[DFT-r2SCAN] Bi5As4Se (space group Immm, #71): crystallographic density Dx = 8.657 g/cm^3, mean distance to the closest neighbouring atom = 2.938 Å, cell length a = 4.137 Å, unit cell dimension b = 6.004 Å, c lattice constant = 21.98 Å, Se-site bond length averaged over the 6 nearest neighbours = 3.097 Å
[PET-MAD-S 1.6+D3(BJ) (machine-learned potential)] C6H11NO2 (space group P-1, #2), [010] axis strained by +1.5%, remaining dimensions unchanged: total energy per atom referenced to zero strain = -0.110 meV per atom